- amorphous phase of In-Ga-Zn-O with 3:2:1 cation stoichiometry, O atom (bonded to 3 In and 1 Zn; 3.99 Å from the defect) at an O vacancy (charge 0; the missing O was bonded to 4 In; nearest metals In at 1.7 Å, In at 2.1 Å, In at 2.1 Å, In at 2.3 Å and Ga at 3.3 Å): DFT (r2SCAN) (remark: such values missed their lab check; a learned potential made the glass) C_Q(¹⁷O) 2.74 MHz, ηQ 0.51